Within SCAN+rVV10, Hg substituting for Ga (next to 3 Pd, 2 Pt and 6 Ti) in Ti2PtPdGa2 in P-6m2 (25% Hg) is found to have a D(E) averaged from about 0.4 eV below to about 0.4 eV above EF of 0.584 states/eV per atom.
Copper substituting for aluminum (site 2 of 2) in Al4Zr2C5 in C2/m, no. 12 (site fraction 1/12) was studied in LDA, where its D(E) averaged from about 0.4 eV below to about 0.4 eV above EF equals 0.262 states/eV per atom.
A neutral zirconium vacancy in HfZrTi4N6 in P3m1, no. 156 (48-atom supercell) was studied in GGA-PBEsol, where its D(E) averaged from about 0.4 eV below to about 0.4 eV above EF equals 0.369 states/eV per atom.
Within GGA-PBEsol, sodium substituting for cadmium in B1 CdO (6.25% Na substitution) is found to have a D(E) averaged from about 0.4 eV below to about 0.4 eV above EF of 0.439 states/eV per atom.
BaSrPdAl in R3m, no. 160 was studied in GGA-PBEsol, where its D(E) averaged from about 0.4 eV below to about 0.4 eV above EF equals 0.902 states/eV per atom.
Within r²SCAN, Am in I4/mmm, no. 139 is found to have a D(E) averaged from about 0.4 eV below to about 0.4 eV above EF of 1.720 states/eV per atom and a maximum local spin moment of 6.461 μB.
A neutral aluminum vacancy in CaMgAl4 in F-43m, no. 216 (48-atom supercell) was studied in LDA, where its D(E) averaged from about 0.4 eV below to about 0.4 eV above EF equals 0.524 states/eV per atom.
Silver substituting for iridium (site 1 of 2) in W2Ir3Co3 in Amm2, no. 38 (site fraction 1/12) was studied in r2SCAN+rVV10, where its D(E) averaged from about 0.4 eV below to about 0.4 eV above EF equals 0.551 states/eV per atom, its spin polarisation near the Fermi level equals 7.91 %, its M_tot per cell equals 12.71 μB and its maximum local spin moment equals 1.559 μB.
A neutral aluminum vacancy (site 1 of 2) in TaRu5Al4 in P-1, no. 2 (30-atom supercell) was studied in r²SCAN, where its D(E) averaged from about 0.4 eV below to about 0.4 eV above EF equals 0.713 states/eV per atom.
Within HSE12s, a neutral Sc-on-Pt antisite (14-fold site) in Mg2Sc2Pt3 in R-3m (49-atom cell) is found to have a D(E) averaged from about 0.4 eV below to about 0.4 eV above EF of 0.436 states/eV per atom.
F substituting for B in WB in C2/c (1 in 14) was studied in HSE, where its D(E) averaged from about 0.4 eV below to about 0.4 eV above EF equals 0.307 states/eV per atom.
Within LDA, RbAu3Sn in R3m, no. 160 is found to have a D(E) averaged from about 0.4 eV below to about 0.4 eV above EF of 0.198 states/eV per atom.
Ti6NO in P-31c was studied in BEEF-vdW, where its D(E) averaged from about 0.4 eV below to about 0.4 eV above EF equals 0.737 states/eV per atom.
Within r²SCAN, the neutral oxygen interstitial in Pd2CuAl3 in P-3m1, no. 164 (36-atom supercell) is found to have a D(E) averaged from about 0.4 eV below to about 0.4 eV above EF of 0.228 states/eV per atom.
Lead substituting for indium (site 2 of 2) in ordered In0.5Ga0.5Sb in R3m, no. 160 (site fraction 1/8) was studied in BEEF-vdW, where its D(E) averaged from about 0.4 eV below to about 0.4 eV above EF equals 0.133 states/eV per atom.
Within MS2, In2B2As3Sb in P1 is found to have a D(E) averaged from about 0.4 eV below to about 0.4 eV above EF of 0.206 states/eV per atom.
Within HSE, hafnium substituting for titanium (6-fold site) in Ti4Cu2O in Fd-3m, no. 227 (site fraction 1/16) is found to have a D(E) averaged from about 0.4 eV below to about 0.4 eV above EF of 0.331 states/eV per atom, a spin polarisation near the Fermi level of -10.10 %, a M_tot per cell of 10.35 μB and a maximum local spin moment of 0.516 μB.
Within r2SCAN+SOC, zinc substituting for indium in Ba3InO in R-3m, no. 166 (site fraction 1/7) (remark: doubtful: the average over energy may be far from the value at the Fermi level itself, and can even change the other way) is found to have a D(E) averaged from about 0.4 eV below to about 0.4 eV above EF of 0.737 states/eV per atom.
Within GGA-PBEsol, WPd12 in Im-3 is found to have a D(E) averaged from about 0.4 eV below to about 0.4 eV above EF of 1.126 states/eV per atom, a Voigt–Reuss–Hill shear modulus of 58.23 GPa, an isotropic Young's modulus in the Voigt–Reuss–Hill (VRH) scheme of 158.7 GPa, a C11 of 287.4 GPa, a C12 of 145.3 GPa and a C44 of 50.99 GPa.
Ca2Ga2Al5 in P4/mmm was studied in rev-vdW-DF2, where its D(E) averaged from about 0.4 eV below to about 0.4 eV above EF equals 0.336 states/eV per atom.
Within LDA, HfZr2O in Pnna is found to have a D(E) averaged from about 0.4 eV below to about 0.4 eV above EF of 0.594 states/eV per atom.
Manganese substituting for iron (next to 3 Fe and 5 Si) in Fe11Si5 in Pm-3m, no. 221 (site fraction 1/22) was studied in HSE, where its D(E) averaged from about 0.4 eV below to about 0.4 eV above EF equals 0.368 states/eV per atom, its spin polarisation near the Fermi level equals -31.73 %, its M_tot per cell equals 50.9 μB and its maximum local spin moment equals 3.173 μB.
Within BEEF-vdW, a neutral aluminum vacancy in PdNi3Ga3Al in R3, no. 146 (32-atom supercell) is found to have a D(E) averaged from about 0.4 eV below to about 0.4 eV above EF of 0.464 states/eV per atom.
Within GGA-PBEsol, zirconium substituting for titanium in ZrGa2-type TiAl2 (site fraction 1/12) is found to have a D(E) averaged from about 0.4 eV below to about 0.4 eV above EF of 0.477 states/eV per atom.